Simulation summary

LiB4O2N3 [Fmm2] by HSE06 => computed electronic band gap 2.4 eV
K2AgVSe4 [Fddd] by r2SCAN+rVV10 => ΔE_f -1.0 eV/atom